compound, space group, system, theory, remark, result
Hf2Au3 (1 1 0) surface, "I4/mmm, #139", 7.3 Å film, HISS, doubtful: it includes the strain energy of another functional's geometry, surface energy γ 1.51 J/m2
Ca3Pd2, "R-3, #148", "point defect Hf_Ca (14-fold site), 1 in 18", SevenNet-0 (machine-learned potential), -, substitution energy 0.39 eV